- gas-phase DI process e⁻ + Ga(NH2)3 → 2e⁻ + Ga(NH2)2⁺ + NH2: ωB97M-V//ωB97X-D3(BJ) (remark: not checked against measurements) minimum energy thermochemically required for the reaction at 0 K 10.40 eV
- gas-phase dissociative ionization e⁻ + B(allyl)Me2 → BMe2 + allyl⁺ + 2 e⁻: PBE0-D3(BJ)//ωB97X-D3(BJ) (remark: not checked against measurements) minimum energy thermochemically required for the reaction at 0 K 11.74 eV
- WOBr2 + O⁺ + 2e⁻ channel in the electron ionization of gas-phase WO2Br2: ωB97M-V//ωB97X-D3(BJ) (remark: not checked against measurements; a ground state's spin is unsure) minimum energy thermochemically required for the reaction at 0 K 20.59 eV
- W⁺ production in the gas phase through e⁻ + WCl → W⁺ + Cl + 2e⁻: r2SCAN-D4//ωB97X-D3(BJ) (remark: not checked against measurements; includes a large, rough spin-orbit shift) minimum energy thermochemically required for the reaction at 0 K 12.16 eV